Computed values

Compound	Functional	Remark	Result
amorphous La0.72Hf0.11Ta0.1Y0.07O1.655	r2SCAN with HSE06's shift	a learned potential made the glass	theoretical Tauc gap 5.04 eV; refractive index at 633 nm 2.097
amorphous Zr0.48Ta0.42Hf0.1O2.21	r2SCAN with HSE06's shift	a learned potential made the glass	theoretical Tauc gap 4.79 eV; refractive index at 633 nm 2.176
amorphous Ge6Sb29Se20Te45	r2SCAN with HSE06's shift	a learned potential made the glass; this method failed a lab check: Tauc gap, between like materials	theoretical Tauc gap 0.776 eV
amorphous La0.47Hf0.3Al0.23O1.65	r2SCAN with HSE06's shift	a learned potential made the glass	theoretical Tauc gap 5.56 eV; refractive index at 633 nm 1.990